DFT results

an O vacancy with added 2 F near the interface of SiO2 on the polar faces of Al0.25Ga0.75N, 1.0 Å into the amorphous SiO2 from interface 1, the metal face, (0001), of Al0.25Ga0.75N against SiO2 by r2SCAN (remark: one site in one model; not checked against measurements) => E_b relative to 2 free F atoms (positive if bound), at fixed charge q = +1 9.40 eV, E_b relative to 2 free F atoms (positive if bound), at fixed charge q = 0 11.96 eV, energy released on binding 2 free F atoms, E_F = E_CBM of Al0.25Ga0.75N 11.96 eV